When Ti₁₇Si₇ (space group I422, tetragonal) is calculated with r2SCAN, the mean atomic volume is 15.8 Å3/atom.